Formula; Symmetry; Method; Remark; E_mix (ref. KAg₃Se₂ and TlAg₃Se₂, both C2/m) [meV atom⁻¹]
KTlAg6Se4; Cm; HSE03; doubtful: it includes the strain energy of another functional's geometry; -1.226